DFT (r2SCAN) gives an In atom (with a share of the trapped electrons; neighbours O at 2.19, 2.19, 2.20 and 2.23 Å; nearest metal In at 2.77 Å; 4.04 Å from the defect) at interstitial H (charge -1; as a hydroxyl; nearest metals Ga at 2.4 Å, In at 2.7 Å, In at 2.8 Å, Ga at 2.8 Å and In at 3.0 Å) in amorphous In-Ga oxide (In:Ga = 2:1) (remark: not checked against measurements; a learned potential made the glass; it may ionize in a larger cell; metals trap two of the electrons, and in HSE06 such forms are almost never as stable as charge +1; without the cell's charged background, about 0.2 eV higher per unit of positive charge; with the core hole its sign may differ) a ΔEB(In 1s, initial state) with respect to the pristine-film In average of 0.14 eV and an initial-state chemical shift of the In 1s XPS binding energy from the same atom's defect-free value of 0.18 eV.

DFT (r2SCAN) predicts that an In atom (with a share of the trapped electrons; neighbours O at 2.16, 2.16, 2.21, 2.23 and 2.26 Å; nearest metal Ga at 2.93 Å; 3.87 Å from the defect) at interstitial H (charge -1; as a hydroxyl; nearest metals In at 2.4 Å, Ga at 2.5 Å, In at 2.5 Å, In at 2.6 Å and Zn at 2.7 Å) in non-crystalline In–Ga–Zn oxide with [In]:[Ga]:[Zn] = 4:1:1 (remark: not checked against measurements; a learned potential made the glass; it may ionize in a larger cell; metals trap two of the electrons, and in HSE06 such forms are almost never as stable as charge +1; includes a lasting rearrangement of the glass; without the cell's charged background, about 0.2 eV higher per unit of positive charge; with the core hole its sign may differ) has a ΔEB(In 1s, initial state) with respect to the pristine-film In average of 0.06 eV and an initial-state chemical shift of the In 1s XPS binding energy from the same atom's defect-free value of 0.28 eV.